DFT (r2SCAN) gives Mg3Zr12Zn (P4/mmm) an EPC constant λ of 0.56, a share of the total EPC constant due to the three lowest-frequency phonon branches of 13 %, a SC transition temperature (Tc) of 1.7 K, an anisotropic superconducting transition temperature of 1.8 K, a McMillan Tc of 1.9 K and a critical temperature Tc estimated with the Allen–Dynes equation of 1.9 K.
r2SCAN+rVV10 gives Cs2La2PaSe6 (C2/m) an rms atomic displacement of cesium per Cartesian direction at 0 K of 0.051 Å, an rms atomic displacement of lanthanum per Cartesian direction at 0 K of 0.039 Å, an rms atomic displacement of protactinium per Cartesian direction at 0 K of 0.032 Å and an rms atomic displacement of selenium per Cartesian direction at 0 K of 0.046 Å.